DFT-LDA predicts that CdPbSn2Be2Se6 (Pm) (remark: doubtful: it includes the strain energy of another functional's geometry) has an energy of mixing from PbSnBeSe3 and CdSnBeSe3 in the P21/m structure of 10.39 meV/atom.